First-principles data

## SnO2 (P42/mnm) with Nb on 4.17% of the Sn sites (1.1×10²¹ cm⁻³), periodic array of neutral dopants, at the undoped r2SCAN lattice, no spin-orbit coupling
TASK on r²SCAN geometries results
remark: not checked against measurements; dopant states pin the Fermi level, so the carrier count is an estimate
dopant scattering potential for electrons (rms matrix element times cell volume, between states 0.65 Å⁻¹ apart and 1.50 eV from the band edge): 68 eV Å³

## quartz (O$_{2}$Si) (P3$_{2}$21), diffusion of interstitial Pd, path: the lowest for long-range travel along one line, charge 0
r2SCAN meta-GGA results
remark: a rival form or path lies close; not checked against measurements
lowest principal value of the saddle's elastic dipole less the ground state's orientation average (positive if it expands the crystal): -3.9 eV
middle principal value of the saddle's elastic dipole less the ground state's orientation average (positive if it expands the crystal): 1.0 eV
highest principal value of the saddle's elastic dipole less the ground state's orientation average (positive if it expands the crystal): 4.2 eV

## SiOCN (amorphous, 11 at% H, model formula Si$_{40}$O$_{40}$N$_{18}$C$_{10}$H$_{14}$), reaction Si-N + NH3 → Si-NH2 + H-N of one molecule with one Si-N bond, attack on one representative Si center with 1 O, 2 N and 1 C neighbors, breaking its 1.77 Å bond to the N that bridges 3 Si at 107° and 122° to that bond
rev-vdW-DF2 on r²SCAN+rVV10 geometries results
remark: barely checked against measurements; the glass is a bond-switching model; probably about 0.2 eV too low, to judge by coupled cluster on molecules; leaves out any barrier to the bond's final parting
transition-state energy (relative to the free gas and the empty glass): 3.46 eV

## AsH$_{3}$ adsorbate on a bare silicon (100) substrate, p(2×2) buckled-dimer surface, molecular adsorbate, areal density 0.85 nm⁻²
r²SCAN+rVV10 results
remark: at best metastable, as a reacted form is lower in r2SCAN+rVV10
deformation energy of the surface: 0.16 eV
deformation energy of the adsorbate: 0.18 eV
interaction energy of the deformed adsorbate and surface: -1.34 eV
nonlocal dispersion term of the adsorption energy: -0.18 eV
zero-point energy change on adsorption: 0.06 eV
highest harmonic wavenumber of the adsorbate: 2275 cm-1

## CHOH* on CO-precovered Ru(0001), 9.8 CO nm⁻², cell cross-section 1.02 nm^2
rev-vdW-DF2 results
shortest bond from adsorbate C to surface Ru: 2.06 Å
shortest bond from adsorbate O to surface Ru: 2.23 Å
C-H bond length within the adsorbate: 1.10 Å
C-O bond length within the adsorbate: 1.43 Å
O-H bond length within the adsorbate: 0.99 Å

## aluminum vacancy defect on the (001) surface (Al termination) of C2/m-structured Al$_{8}$Mo$_{3}$, ideal bulk cut, most stable termination, unit cell with β = 101°
DFT (PBEsol) results
remark: not checked against measurements; uses lower magnetic states in which it wasn't relaxed
effective formation energy (against the bulk, stoichiometric crystal at 300 °C): 0.43 eV

## Bi adatom on Co(0001)
r²SCAN+rVV10 results
remark: this method missed its lab check on barriers; the program warned about an electronic state
hopping diffusion barrier in the easiest direction: 0.057 eV

## a 4-atom Ru cluster on monolayer MoS2, unreacted with the surface
r²SCAN+rVV10 results
remark: this method missed its lab check
energy of the heaped or upright form less the flat-lying form: -1.02 eV

## C-type O$_{3}$Sc$_{2}$, P replacing O ($\mathrm{P_{O}}$)
r²SCAN with HSE06 band edges results
remark: a further charge may be stable; this method missed its lab check
highest stable charge: 5 e
lowest stable charge: -1 e

## 4H-CSi, F replacing C ($\mathrm{F_{C}}$), 4H polytype, charge +2, spin 1/2, on the quasi-cubic site of C, about Cs symmetry, nucleus: Si with 3 C at 1.82 to 1.85 Å and 1 F at 1.87 Å, 3.52 Å from the atom with the most spin
r²SCAN on HSE06 geometries results
remark: this charge is never the stable one; the isotropic part lacks core polarization
isotropic ²⁹Si hyperfine coupling a: -21.8 MHz
axial ²⁹Si hyperfine coupling b (A∥ = a + 2b): -5.52 MHz

## (110)-oriented SrTiO$_{3}$/CaHfO$_{3}$ perovskite superlattice, 1 and 1 cation planes in turn, stress-free, space group Ccc2, pseudocubic axes a ≤ b
PBEsol on r²SCAN+rVV10 geometries results
remark: not checked against measurements
mean Born effective charge of O along a: -2.81 e
mean Born effective charge of O along b: -2.81 e
mean Born effective charge of O along c: -2.62 e

## tetragonal P42/nmc ZrO$_{2}$ with Nb substituting 12.5% of the cation sites and N substituting 6.25% of the anion sites, zero external stress, random alloy modelled by one Zr$_{28}$Nb$_{4}$O$_{60}$N$_{4}$ SQS
DFT-LDA results
remark: the same calculation in r2SCAN+rVV10 missed its lab check
mean static permittivity (at fixed strain): 45.8
lowest principal static permittivity (at fixed strain): 21.3
middle principal static permittivity (at fixed strain): 54.4
highest principal static permittivity (at fixed strain): 61.7

## gas-phase dissociative ionization e⁻ + BMe2(StBu) → BMe2⁺ + StBu + 2 e⁻
r²SCAN-D4//ωB97X-D3(BJ) results
remark: not checked against measurements
thermochemical threshold energy at 0 K: 10.40 eV

## amorphous phase of ZrO$_{2}$, reaction Zr-O + H2O → Zr-OH + H-O of one molecule with one Zr-O bond, for one representative 2.05 Å Zr–O bond, attacked Zr coordinated by 7 O, leaving O by 3 Zr, at 98° and 140° to the breaking bond
r²SCAN+rVV10 results
remark: barely checked against measurements; a learned potential made the glass; other bonds change too; probably about 0.2 eV too low, to judge by coupled cluster on molecules; the search is unsure in glasses with a metal; the attacked bond doesn't fully break
transition-state energy (relative to the free gas and the empty glass): 1.58 eV
activation barrier (from the molecule's lowest state beside the bond): 0.16 eV

## gas-phase reaction Al(hfac)Cl2 → Al(hfac)Cl + Cl, hfac: hexafluoroacetylacetonate
r²SCAN-D4//PBE0-D3(BJ) results
remark: not checked against measurements
reaction enthalpy at 298 K: 437.1 kJ/mol

## W self-diffusion along the Σ9 (114)[1-10] symmetric tilt grain boundary in bcc W
RPBE results
remark: the same calculation in r2SCAN missed its lab check
migration barrier of the W vacancy (along [1-10]): 1.78 eV
migration barrier of the W vacancy (along [22-1]): 1.78 eV
migration barrier of the W self-interstitial (along [1-10]): 0.62 eV
migration barrier of the W self-interstitial (along [22-1]): 1.36 eV

## amorphous HfO2 with 6.7 OH per nm², reaction Hf(NMe2)4 → HfC8H24N4(H)* (in which the surface's O-H bond parts, with what it took from the surface in brackets; Hf(NMe2)4 = tetrakis(dimethylamido)hafnium) at a full inhibitor layer of butanethiol (bound by BuSH + OH* → C4H9S* + H2O; 3.3 per nm²), 1.19 nm² cell, gas at 10 Pa
transition-state theory on optB88-vdW//r²SCAN+rVV10 results
remark: not checked against measurements; one patch of a glass that a learned potential made; the product can fall back, so it assumes a further step that takes 1 s; with estimated vibrations
log10 of the net rate per site in s⁻¹, ignoring competing reactions (150 °C): -0.8
log10 of the net rate per site in s⁻¹, ignoring competing reactions (250 °C): -4.7
log10 of the net rate per site in s⁻¹, ignoring competing reactions (350 °C): -7.2

## additional yttrium atom in the amorphous Si$_{4}$O$_{5}$N$_{2}$ matrix, Fermi level in the centre of the gap
PBEsol on r²SCAN geometries results
remark: not checked against measurements; a learned potential made the glass
most stable charge state: 1 e

## interstitial Ca in amorphous BN with sp²-hybridized bonding, averaged over the lowest-energy site in each cell
PBEsol on r²SCAN geometries results
remark: not checked against measurements; the glass is a bond-switching model; the guest binds to a flaw of the glass in some cells; a charge between them is left out, as it didn't stay on the guest
transition level above valence band (+2/0): 0.63 eV

## Mg grown pseudomorphically on Ti(0001)
r²SCAN+rVV10 results
remark: this method missed its lab check on wetting; the slab's magnetism may be an artefact
energy per atom to add monolayer 1 from the unstrained bulk metal (negative if it wets): -0.32 eV
energy per atom to add monolayer 2 from the unstrained bulk metal: -0.02 eV
energy per atom to add monolayer 3 from the unstrained bulk metal: 0.05 eV
change in surface energy from the first monolayer, against the bulk metal: -0.69 J/m²
binding energy per atom of the first monolayer against free atoms (positive if bound): 2.14 eV
energy per atom to bury the first monolayer under the substrate's top layer: 0.81 eV

## wurtzite GaN with Li on 12.5% of the cation sites and P on 12.5% of the cation sites, stress-free, one quasi-random Ga36Li6P6N48 cell
r²SCAN+rVV10 results
remark: not checked against measurements
electromechanical coupling kt²: 0.4 %

## one Br atom filling a single Co vacancy 3.8 Å beneath the Co/Si-terminated (110) facet of CoSi$_{2}$
rev-vdW-DF2 results
remark: this method missed its lab check on pure metals
substitution energy (Br taken from gaseous HBr minus ½ H2, Co returned to ferromagnetic solid Co): 4.04 eV

## amorphous Ta$_{2}$O$_{5}$ with 4.7 OH/nm², reaction Ru(tmm)(CO)3 → Ru(tmm)(CO)2* + CO (Ru(tmm)(CO)3 = tricarbonyl(trimethylenemethane)ruthenium) at a full inhibitor layer of ethanol (bound by EtOH + OH* → C2H5O* + H2O; 4.7 per nm²), 1.27 nm² surface unit cell, gas-phase pressure of 10 Pa
transition-state theory on ωB97M-V//r²SCAN+rVV10 results
remark: not checked against measurements; a surface atom is drawn up, over an unknown barrier; from a constrained structure, not a true saddle; one patch of a glass that a learned potential made; the final products' energy is unknown; the slab has a lower form; with estimated vibrations
log10 of the net rate per site in s⁻¹, ignoring competing reactions (150 °C): -39.1
log10 of the net rate per site in s⁻¹, ignoring competing reactions (250 °C): -31.8
log10 of the net rate per site in s⁻¹, ignoring competing reactions (350 °C): -26.8

## Al3Ta (I4/mmm), Al on Ta's site, D022 structure
LAK + defect scattering theory results
remark: not checked against measurements; only the initial slope, as a whole at.% may add far less; may not be converged with the cell's size; spin-orbit coupling would change it
residual resistivity in the dilute limit (averaged over directions): 147 μΩ cm per at.%

## clean (110)-oriented NiAl surface, reaction aniline → C6H6N* + H* (by C-H scission), simulation cell cross-section 0.92 nm²
rev-vdW-DF2//r²SCAN+rVV10 results
remark: not checked against measurements
reaction energy (from the separated reactants to the adsorbed products): -0.46 eV

## Nb-doped ZnO (P63mc, 2.08% of Zn sites substituted, 8.8×10²⁰ cm⁻³), periodic array of neutral dopants, at the undoped r2SCAN lattice, site symmetry m, no spin-orbit coupling
r2SCAN meta-GGA results
remark: not checked against measurements; another form is close in energy, and other methods may prefer it
mean energy of the lowest minority-spin Nb d level in the conduction band (above the valence band edge): 3.39 eV
bottom of the lowest minority-spin Nb d level in the conduction band (above the valence band edge): 3.38 eV
top of the lowest minority-spin Nb d level in the conduction band (above the valence band edge): 3.39 eV
filling of the lowest minority-spin Nb d level in the conduction band: 0.0 %
share on Nb of the lowest minority-spin Nb d level in the conduction band: 77 %

## porous OSG (SiCOH) network of composition Si$_{27}$C$_{18}$O$_{45}$H$_{54}$ with three Si atoms for every two methyl groups, one Ne atom, closest guest–host pair Ne···H at 2.91 Å, in one cell's bottleneck centred 2.89 Å from the nearest atom of the glass without the guest
r²SCAN+rVV10 results
remark: the glass is a bond-switching model; a lower path may be missing; the top is approximate, as no saddle converged
length of the hop over the barrier: 2.2 Å
largest net move of an atom of the glass in the hop over the barrier: 0.1 Å
barrier of that single hop from its shallower side (at coarser settings): 0.00 eV
barrier of that single hop from its deeper side (at coarser settings): 0.01 eV

## interstitial oxygen near the interface between amorphous SiO$_{2}$ and amorphous InGaZnO$_{4}$ in model 2, a-InGaZnO$_{4}$, distance to interface 2 = 1.1 Å, q = +2: bonds to 2 In + 1 Zn, q = -2: bonds to 2 In + 1 Zn
HISS results
remark: one site in one model; the defect moves or rebonds away from this site; the same calculation in HSE06 missed its lab check
effective correlation energy U (charge +1): 0.76 eV

## WSi2 (I4/mmm), Co on Si's site
RPBE + defect scattering theory results
remark: not checked against measurements; only the initial slope, as a whole at.% may add far less; may not be converged with the cell's size; spin-orbit coupling would change it; the functionals differ widely
residual resistivity in the dilute limit (averaged over directions): 182 μΩ cm per at.%

## α-Ge, substitutional Mn ($\mathrm{Mn_{Ge}}$), charge-state-specific ground-state geometry
DD-r²SCAN results
transition level above valence band (-1/-2): 0.39 eV
pressure coefficient of the transition level's height above the valence band (-1/-2): 19 meV/GPa
pressure coefficient of the transition level's depth below the conduction band (-1/-2): 29 meV/GPa
experimental value: Ge (Fd-3m): defect level above the valence band = 0.16 eV (for Mn, double acceptor, first ionization)

## solid In(CH2SiMe3)3 (CH2SiMe3 has SMILES C[Si](C)(C)[CH2-]), molecular crystal, space group P-1, 2 formula units per primitive cell
PBE0-D4//rev-vdW-DF2 results
remark: the same calculation in rev-vdW-DF2 missed its lab check on differences between like compounds
static sublimation energy (no vibrations): 109.4 kJ/mol
sublimation enthalpy at 298 K: 104.1 kJ/mol
D4 dispersion part of the static sublimation energy: 133.0 kJ/mol

## MgGa (I41/a), r2SCAN structure
HSE06 hybrid DFT results
product ρλ of resistivity and mean free path (constant mean free path, along a): 14.5 ×10⁻¹⁶ Ω m²
product ρλ of resistivity and mean free path (constant mean free path, along c): 24.6 ×10⁻¹⁶ Ω m²
product ρλ of resistivity and mean free path (constant mean free path, from the conductivity's mean over directions): 16.8 ×10⁻¹⁶ Ω m²